DFT results

Task: estimate the a learned potential result for Ta0.45Si0.35Mg0.2O1.012N0.675 glass.
Answer: density (d) 5.600 g/cc, total atom concentration 74.45 atoms/nm³ and average cation coordination 4.756